DFT results

| Formula | Case | Theory | Remark | EB(Ga 2p) − ⟨EB(Ga 2p, defect-free film)⟩ [eV] |
|---|---|---|---|---|
| low-density non-crystalline InGaZnO4 (mass density 5.53 g/cm³) | Ga atom (neighbours O at 1.82, 1.82, 1.85 and 1.91 Å; nearest metal In at 2.99 Å; 2.52 Å from the defect) at interstitial H (charge +1; as a hydroxyl; nearest metals Zn at 2.4 Å, Ga at 2.5 Å, Ga at 2.5 Å, In at 2.6 Å and In at 3.0 Å) | LAK ΔSCF on r²SCAN geometries | not checked against measurements; a learned potential made the glass; without the cell's charged background, about 0.2 eV higher per unit of positive charge | 0.72 |